Simulation summary

Task: estimate the RPBE at r²SCAN's lattice result for a pair made of a Si substitutional on Zr and a native O interstitial in baddeleyite (ZrO2) (charge -2, at a 3-fold site of O, C1 symmetry, local vibrational mode: the highest of 3, mainly a stretch of O-Si) (remark: its lab check passed, but had no case like this).
Answer: harmonic frequency calculated in the 72-atom host supercell with one k-point 968 cm⁻¹

Q: What does HSE06 at r²SCAN's lattice give for a pair made of a C substitutional on O and a Ta substitutional on Hf in ferroelectric orthorhombic HfO2 (defect charge +3, O site with CN = 3, C1 point symmetry)?
A: The average distance between the defect C atom and 2 neighboring O atoms is 1.478 Å.

Q: What does LAK on r²SCAN geometries give for a Ga atom (bonded to 6 O; 3.81 Å from the defect) at an O vacancy with one H 2.4 Å away (charge -1; as H on metal; the missing O was bonded to 3 Ga; the metals nearest to the vacant site are Ga at 1.4 Å, Zn at 2.0 Å, Ga at 2.3 Å, Zn at 3.0 Å and Ga at 3.2 Å) in amorphous phase of In-Ga-Zn-O with 1:2:1 cation stoichiometry (remark: such values missed their lab check; a learned potential made the glass; metals trap two of the electrons, and in HSE06 such forms are almost never as stable as charge +1)?
A: The ⁷¹Ga C_Q is 18.5 MHz.

Q: What does r²SCAN+rVV10 give for the band of the Si-O stretch of O bonded to Hf and Si (mixed with the Si-O stretch of OH bonded to Si; one mode per cell) at the reacting site after the step O-Hf(OMe)3* → O-HfH(OMe)2* + H2C=O (earlier: Hf(OMe)4 monomer binds at O-H and loses OMe as MeOH) on α-cristobalite SiO2(101) slab bearing 4.9 single silanols (≡Si-OH) per square nanometer of surface (1.6 nm² supercell) (remark: such values missed their lab check in r2SCAN+rVV10; the product may have lower forms)?
A: The harmonic vibrational wavenumber ν̃ is 1012 cm⁻¹ and the harmonic wavenumber after deuteration (H → D) is 1014 cm⁻¹.